DFT (r2SCAN) gives Ti3Sn (Pm-3m) (under biaxial strain of -0.8% in the (001) plane) a lowest Γ-point phonon frequency excluding acoustic modes (imaginary reported as negative) of 156.4 cm⁻¹. DFT (PBEsol) gives SrPdFeGe2 (F222) a net magnetic moment μ of 0.37 Bohr magnetons per atom. r²SCAN+D3(BJ) predicts that K2NaLiSSe (Pmm2) (under biaxial strain of +0.5% in the (100) plane) has a lowest Γ-point phonon frequency excluding acoustic modes (imaginary reported as negative) of 80.81 cm⁻¹, an average high-frequency dielectric constant of 3.468 and a mean long-wavelength refractive index of 1.862. DFT (r2SCAN) gives Mn2FeZn (P4/mmm) (remark: doubtful: it relaxed to a cell whose proportions differ from the given one's by over 8%) a lowest Γ-point phonon frequency excluding acoustic modes (imaginary reported as negative) of 175.9 cm⁻¹. DFT-LDA predicts that Rb3YCl6 (R-3) (remark: doubtful) has a hole eff. mass (directional harmonic avg.) of 3.838 m_0. DFT (PBEsol) predicts that Li2PbSnCl6 (R3) has a lowest Γ-point phonon frequency excluding acoustic modes (imaginary reported as negative) of 56.50 cm⁻¹, an average high-frequency dielectric constant of 4.129, a mean long-wavelength refractive index of 2.032 and a birefringence n∥ − n⊥ relative to the optic axis of -0.031. DFT (r2SCAN) predicts that Ir2SbAsSe2 (P2_1) has a smallest first-neighbour distance of antimony of 2.572 Å and a d_max from Sb to its first coordination shell of 2.583 Å. mTASK gives InSbSe3 (Cmc2_1) (uniaxial strain ε = +1.5% along [100]) a computed band gap Eg of 0.75 eV. Experiment gives unstrained InSbSe3 (α, orthorhombic) a band gap of 1.1 eV. hybrid DFT (HSE06) gives CaNb2Ir2 (I4/mmm) a second-order elastic constant C33 of 227.8 GPa, a second-order elastic constant C44 of 49.81 GPa, a Poisson's ratio from the Hill-averaged bulk and shear moduli of 0.339, a polycrystalline P-wave velocity of 4.931 km s⁻¹, a vt (polycrystal) of 2.432 km s⁻¹ and an elastic-constant Debye temperature TD of 297.6 K. PET-OMat-S+D3(BJ) (machine-learned potential) predicts that Sb6S3Se2Te4 (Cm) (remark: without LO-TO splitting) has a top zone-centre optical mode of 245 cm⁻¹. DFT (PBEsol) predicts that Cs4Mg2Pb2As3P (Fmm2) has a ΔEf of -0.39 eV/atom. DFT (PBEsol) gives CaGeF6 (Fm-3m) a static dielectric constant ε0 of 4.9. HSE06+D3 predicts that Li2H6PtO6 (P-3) (under biaxial strain of -1.5% in the (0001) plane) has a cell volume per atom of 7.1 Å3/atom. MACE-MPA-0 (machine-learned potential) predicts that Hf4C (Pm-3m) (remark: without LO-TO splitting) has a top zone-centre optical mode of 422 cm⁻¹. SevenNet-0 (machine-learned potential) predicts that Au2CdGeS3Se (Cm) has a bulk modulus K of 20 GPa. DFT (r2SCAN) gives Ga5AlN2Sb4 (P3m1) (remark: without LO-TO splitting) a top zone-centre optical mode of 621 cm⁻¹.